gas-phase dissociative ionization e⁻ + AlMe2(acac) → AlMe2⁺ + acac + 2 e⁻, acac: acetylacetonato by PBE0-D3(BJ)//ωB97X-D3(BJ) (remark: not checked against measurements) => thermochemical threshold at 0 K 11.94 eV
gas-phase dissociative electron attachment e⁻ + Al(MeCp)Me2 → Al(MeCp)Me⁻ (rearranged) + CH3 by ωB97M-V//ωB97X-D3(BJ) (remark: not checked against measurements) => thermochemical threshold at 0 K 2.31 eV
gas-phase dissociative electron attachment e⁻ + Ge(OH)(OiPr) → Ge(OiPr) + OH⁻ by r2SCAN-D4//ωB97X-D3(BJ) (remark: not checked against measurements) => thermochemical threshold at 0 K 2.82 eV
electron-induced heterolytic cleavage of an isolated InCl₂(NC₄H₈) molecule into Cl⁻ and the ion–neutral complex InCl(NC₄H₈)⁺, ligand: pyrrolidino by B2GP-PLYP-D3(BJ)//ωB97X-D3(BJ) (remark: not checked against measurements) => thermochemical threshold at 0 K 4.94 eV
the gas-phase ion-pair formation e⁻ + InCl2(NMe2) → InCl(NMe2)⁺ (as loosely held pieces) + Cl⁻ + e⁻ by r2SCAN-D4//ωB97X-D3(BJ) (remark: not checked against measurements) => thermochemical threshold at 0 K 5.61 eV
neutral loss of CO on electron ionization of gaseous W(CO)₅(PH₃) (products: W(CO)₄(PH₃)⁺ + CO + 2 e⁻) by ωB97M-V//ωB97X-D3(BJ) (remark: not checked against measurements; far from the other functionals) => thermochemical threshold at 0 K 9.26 eV
polar dissociation of an isolated NbF₂Cl₂ molecule to NbFCl₂⁺ and F⁻ by electron impact by B2GP-PLYP-D3(BJ)//ωB97X-D3(BJ) (remark: not checked against measurements) => thermochemical threshold at 0 K 10.34 eV
the gas-phase ion-pair formation e⁻ + CoF(CO)2 → CoF(CO)⁻ + CO⁺ + e⁻ by B2GP-PLYP-D3(BJ)//ωB97X-D3(BJ) (remark: not checked against measurements; spin-contaminated) => thermochemical threshold at 0 K 13.77 eV
electron-impact ion-pair formation from gas-phase Pd(PF₃)₂ yielding Pd(PF₃)⁺ and PF₃⁻ by r2SCAN-D4//ωB97X-D3(BJ) (remark: not checked against measurements) => thermochemical threshold at 0 K 10.18 eV
polar dissociation of an isolated ZrCl₃(NC₄H₈) molecule to ZrCl₂(NC₄H₈)⁺ and Cl⁻ by electron impact, ligand: pyrrolidino by PBE0-D3(BJ)//ωB97X-D3(BJ) (remark: not checked against measurements) => thermochemical threshold at 0 K 8.10 eV
polar dissociation of an isolated C₂H₅I molecule to C₂H₅⁺ and I⁻ by electron impact, parent molecule: iodoethane by r2SCAN-D4//ωB97X-D3(BJ) (remark: not checked against measurements) => thermochemical threshold at 0 K 7.46 eV
the gas-phase ion-pair formation e⁻ + Y(MeCp)3 → Y(MeCp)2⁺ + MeCp⁻ + e⁻ by ωB97M-V//ωB97X-D3(BJ) (remark: not checked against measurements) => thermochemical threshold at 0 K 7.05 eV
gas-phase dissociative ionization e⁻ + GeMe(NH2)3 → GeMe(NH2)2⁺ + NH2 + 2 e⁻ by r2SCAN-D4//ωB97X-D3(BJ) (remark: not checked against measurements) => thermochemical threshold at 0 K 9.46 eV
PF₃⁻ formation via the gas-phase ion-pair process Au(PF₃) + e → PF₃⁻ + Au⁺ + e by CCSD(T)//ωB97X-D3(BJ) (remark: not checked against measurements) => thermochemical threshold at 0 K 10.36 eV
I⁺ fragment ion production via e⁻ + SnHI₂ → SnHI + I⁺ + 2e⁻ in the gas phase by B2GP-PLYP-D3(BJ)//ωB97X-D3(BJ) (remark: not checked against measurements) => thermochemical threshold at 0 K 11.65 eV
the gas-phase dissociative ionization e⁻ + ZrO → Zr⁺ + O + 2 e⁻ by PBE0-D3(BJ)//ωB97X-D3(BJ) (remark: not checked against measurements; a ground state's spin is unsure; an atom's spin-orbit lowering may be too small) => thermochemical threshold at 0 K 14.08 eV
gas-phase dissociative electron attachment e⁻ + Ti(vinyl)(OMe)3 → Ti(OMe)3 + C2H3⁻ by r2SCAN-D4//ωB97X-D3(BJ) (remark: not checked against measurements) => thermochemical threshold at 0 K 2.31 eV
gas-phase ion-pair formation e⁻ + Al(vinyl)Cl → Al(vinyl)⁺ + Cl⁻ + e⁻ by B2GP-PLYP-D3(BJ)//ωB97X-D3(BJ) (remark: not checked against measurements) => thermochemical threshold at 0 K 7.81 eV
the gas-phase dissociative ionization e⁻ + GeMe3I → GeMe2I⁺ + CH3 + 2 e⁻ by r2SCAN-D4//ωB97X-D3(BJ) (remark: not checked against measurements) => thermochemical threshold at 0 K 9.89 eV
the gas-phase ion-pair formation e⁻ + tBuNH2 → tBu⁺ + NH2⁻ + e⁻, parent molecule: tert-butylamine by B2GP-PLYP-D3(BJ)//ωB97X-D3(BJ) (remark: not checked against measurements) => thermochemical threshold at 0 K 9.56 eV
dissociative electron capture by gaseous CClBrI₂ to give CBrI₂⁻ and atomic chlorine by B2GP-PLYP-D3(BJ)//ωB97X-D3(BJ) (remark: not checked against measurements) => thermochemical threshold at 0 K 0.46 eV
dissociative electron capture by gaseous RhH(PF₃)₂ to give Rh(PF₃)₂⁻ and atomic hydrogen by PBE0-D3(BJ)//ωB97X-D3(BJ) (remark: not checked against measurements) => thermochemical threshold at 0 K 0.24 eV
the gas-phase ion-pair formation e⁻ + Sb(iPr)Cl2 → SbCl2⁻ + iPr⁺ + e⁻ by CCSD(T)//ωB97X-D3(BJ) (remark: not checked against measurements; a ground state's spin is unsure) => thermochemical threshold at 0 K 7.86 eV
gas-phase dissociative electron attachment e⁻ + MePO3H2 → CH3PO2OH⁻ + H, parent molecule: methylphosphonic acid by CCSD(T)//ωB97X-D3(BJ) (remark: not checked against measurements) => thermochemical threshold at 0 K 0.83 eV
gas-phase dissociative ionization e⁻ + HfF4(NHMe2) → HfF3(NHMe2)⁺ + F + 2 e⁻ by ωB97M-V//ωB97X-D3(BJ) (remark: not checked against measurements) => thermochemical threshold at 0 K 12.52 eV
Cl⁻ production by DEA to gas-phase SnCl₃Br with SnCl₂Br as the neutral fragment by ωB97M-V//ωB97X-D3(BJ) (remark: not checked against measurements) => thermochemical threshold at 0 K -0.05 eV
H⁺ fragment ion production via e⁻ + CH₃CHF₂ → CH₃CF₂ + H⁺ + 2e⁻ in the gas phase, parent molecule: 1,1-difluoroethane by ωB97M-V//ωB97X-D3(BJ) => thermochemical threshold at 0 K 17.72 eV
the gas-phase ion-pair formation e⁻ + NSi2H6 → SiH3NSiH2⁺ + H⁻ + e⁻, parent molecule: disilylaminyl radical by r2SCAN-D4//ωB97X-D3(BJ) (remark: not checked against measurements) => thermochemical threshold at 0 K 9.86 eV
the gas-phase ion-pair formation e⁻ + GeCl2(OtBu) → GeCl2⁻ + OtBu⁺ (rearranged) + e⁻ by ωB97M-V//ωB97X-D3(BJ) (remark: not checked against measurements) => thermochemical threshold at 0 K 6.11 eV
gas-phase dissociative electron capture by [GaBr₃(thf)] producing a free Br atom and [GaBr₂(thf)]⁻ in the form of a weakly bound ion–molecule complex, thf: tetrahydrofuran by PBE0-D3(BJ)//ωB97X-D3(BJ) (remark: not checked against measurements) => thermochemical threshold at 0 K 1.20 eV
gas-phase dissociative ionization e⁻ + TeH(NMe2) → Te(NMe2) + H⁺ + 2 e⁻ by r2SCAN-D4//ωB97X-D3(BJ) (remark: not checked against measurements) => thermochemical threshold at 0 K 16.01 eV
the gas-phase dissociative electron attachment e⁻ + Al(SiH3)Cl2 → Al(SiH3)Cl⁻ + Cl by B2GP-PLYP-D3(BJ)//ωB97X-D3(BJ) (remark: not checked against measurements) => thermochemical threshold at 0 K 3.16 eV